{"compound": "aqueous acid attack by H₃O⁺ on cluster-modeled GaP (Ga(OH)₂(H₂O)-PH₂) with hydrolytic Ga-P bond rupture", "system": "2 further explicit waters, etchant at 1 mol/L, hydrolysis", "method": "LC-ωPBE-D3(BJ)/SMD//B3LYP-D4", "remark": "this method missed its lab check; a structure keeps a stray imaginary mode; includes the metal's uptake of water; the metal may hold too few waters", "Gibbs free energy of the intermediate (bond intact, no new ligand other than water on the metal) relative to the separated reactants at 25 °C [kJ mol⁻¹]": -19.2}